Simulation summary

We ran hybrid DFT (HSE06) on a near-interfacial V_O defect (neighbor substitution: 2 Hf → 2 Al) in the all-amorphous HfO2/In2O3 heterostructure (at a depth of 2.0 Å in amorphous HfO2 from interface 1) (remark: one site in one model; a metastable level; a nearby site is lower; a lower state of another sort isn't counted; includes a wider rearrangement of the stack; this method missed its lab check) and found that its Et − Ev (+1/0), a-In2O3 is 1.43 eV.

When B on C's site next to Ge on Si's site in 4H-SiC (space group P63mc) (in its lowest form at each charge) is calculated with hybrid DFT (HSE06) (remark: the spin is unsure; not checked against measurements), the ε(+1/0) − E_VBM at ΔV/V = -1.5% (hydrostatic) is 0.199 eV, the ε(+1/0) − E_VBM at ΔV/V = +1.5% (hydrostatic) is 0.189 eV, the (+1/0) charge transition level above the VBM at -2% biaxial strain in the (001) plane is 0.217 eV, the defect level E(+1/0) − Ev in the most stable orientation, uniaxially stressed along [100] to -1% strain is 0.087 eV and the defect level E(+1/0) − Ev in the most stable orientation, uniaxially stressed along [100] to +1% strain is 0.101 eV.

We ran hybrid DFT (HSE06) on O on N's site next to a vacancy of B in h-BN (space group P63/mmc) (at the measured lattice, charge 0, spin 1, about C2v symmetry, nucleus: N with 2 B at 1.40 Å, with the most spin, mean of 2 alike) and found that its principal component of A(¹⁴N) with the smallest absolute value is 16.4 MHz, its ¹⁴N A-tensor eigenvalue of intermediate magnitude is 18.4 MHz, its ¹⁴N HFC tensor principal value of greatest magnitude is 79.2 MHz and its core polarisation term of the ¹⁴N isotropic HFCC is -20.5 MHz.

When the etch step (*O)3SiF + HF(g) + NH3(g) → (*O)2SiF2 + *OH + NH3(g) (HF breaking the Si-O back bond, with NH3 as the proton's relay) on α-cristobalite SiO2(101) with 4.9 single silanols per nm² (1.63 nm² cell) is calculated with HSE06-D3(BJ)//r²SCAN+rVV10 (remark: r2SCAN+rVV10 missed its lab check on barriers; a better way to the gas may need less), the overall barrier including desorption (largest rise from any state to a later one) is 1.78 eV.

We ran LC-ωPBE-D3(BJ)/SMD//B3LYP-D4 with no outer waters on the aqueous conversion of [TeO2(C6H4O2)(OH)2]²⁻ (octahedral, singlet, ligand bound by 2 phenolic O) to [TeO2(C6H5O2)(OH)3]²⁻ (octahedral, singlet, ligand bound by 1 phenolic O, protonated at phenolic O) (balanced by liquid water; ligand, in any protonation state: catecholate) (remark: not checked against measurements) and found that its ΔG⦵ at 25 °C is 31.5 kJ mol⁻¹.

We ran rev-vdW-DF2 on r²SCAN+rVV10 geometries on one triplet O2 molecule in vitreous SnO2 (remark: not checked against measurements; a learned potential made the glass; the search can miss sites where the gas takes an electron or reacts) and found that its solution energy at the most stable site (relative to the free gas, negative if bound, median of 5 cells) is 1.38 eV.

We ran r²SCAN ΔSCF on an O atom (neighbours Zn at 1.99 Å (which has 4 O), In at 2.10 Å (5 O), In at 2.20 Å (5 O), In at 2.38 Å (5 O); 3.97 Å from the defect) at an O vacancy (charge +2; the missing O was bonded to 4 In; nearest metals In at 2.2 Å, In at 2.2 Å, In at 2.4 Å, In at 2.4 Å and In at 3.0 Å) in amorphous indium-zinc oxide (5:1 In:Zn) (remark: not checked against measurements; a learned potential made the glass; without the cell's charged background, about 0.2 eV higher per unit of positive charge) and found that its XPS chemical shift ΔEb of the O 1s level relative to its mean in the defect-free film is 0.67 eV.

We ran r²SCAN-D4/SMD//B3LYP-D4 with 12 explicit outer waters on the aqueous equilibrium [Sn(CH3N5)(OH)(H2O)2]⁺ + CH2N5⁻ ⇌ [Sn(CH2N5)(CH3N5)(OH)] + 2 H2O (ligand, in any protonation state: 5-aminotetrazolate) (remark: the same calculation in ωB97M-V/SMD missed its lab check; the method's mean absolute error on like measurements is 2.9 log units) and found that its log10 K_assoc at T = 25 °C is 6.1.

When the reaction SiH3N(CH3)2* → N(CH3)2* + SiH3* on Ni-terminated δ-Ni2Si(100) (axes b < a < c) precovered with 5.7 Cl per nm² (supercell area of 1.05 nm²) is calculated with harmonic transition-state theory on rev-vdW-DF2 (remark: this method missed its lab check on clean surfaces' barriers; the layer rearranges into a higher form than its reference, and a lower one may exist; it may split as it lands; may be too fast, as any rise to the separated fragments isn't counted), the decadic logarithm of the forward rate coefficient in s⁻¹ at 200 °C is 2.9, the decadic logarithm of the forward rate coefficient in s⁻¹ at 300 °C is 4.3 and the decadic logarithm of the forward rate coefficient in s⁻¹ at 400 °C is 5.3.

We ran r²SCAN-D4/SMD//B3LYP-D4 on the aqueous cleavage of the Si-Ge bond of SiH(GeH3)2-GeH3 (a cluster model of SiGe) by water (helped by NH3) (3 further explicit waters, etchant at 1 mol/L, direct path with no adduct) (remark: this method missed its lab check; the change with temperature is unreliable; ωB97M-V's barriers for Ge and SiGe are far above those from measured etch rates) and found that its per-bond log10 TST rate (rate in s⁻¹) for 1 M etchant at T = 80 °C is 0.4.

We ran LAK on r²SCAN geometries on the nearest metal to an H on metal at an O vacancy holding two H (charge 0) in amorphous In-Ga-Zn oxide (In:Ga:Zn = 2:1:1) (remark: such values missed their lab check; a learned potential made the glass) and found that its ⁶⁷Zn nuclear quadrupole coupling constant C_Q (mean absolute value, 4 sites with Zn in that position) is 22.9 MHz, its smallest absolute ⁶⁷Zn quadrupole coupling constant C_Q among 4 sites occupied by Zn is 18.3 MHz, its maximum magnitude of the ⁶⁷Zn quadrupolar coupling constant C_Q over 4 sites where that atom is Zn is 32.0 MHz and its ⁶⁷Zn NQCC (C_Q) magnitude scatter (1σ, N = 4 Zn sites) is 6.2 MHz.

When a Si atom (bonded to 3 O at 1.61 to 1.65 Å and 1 Si at 2.37 Å; 1.4 Å from the defect's centre; 4.2 Å into the amorphous SiO2 from the interface) at an O vacancy (charge 0; 4.6 Å into the amorphous SiO2 from the interface) in a stack of (001)-oriented monoclinic HfO2 on amorphous SiO2 is calculated with r²SCAN ΔSCF on HSE06 geometries (remark: atoms' shifts narrowly missed their lab check; one small model of the interface; the frozen core made Si's shifts 12% too large in test molecules), the Si 2p core-level shift (CLS) referenced to the same atom in the defect-free cell is -0.75 eV.